First-principles data

RPBE-D3//r²SCAN+rVV10 run on CoCp2 adsorbed on hydroxylated wurtzite ZnO(10-10), with 3.0 terminal OH, 3.0 bridging OH and 3.0 H2O per nm², coverage 0.75 × 10¹⁴ cm⁻², molecular state (remark: not checked against measurements; the gap nearly closes, so it's sensitive to the cell and method) finished: binding energy to the surface (negative if bound) = -0.81 eV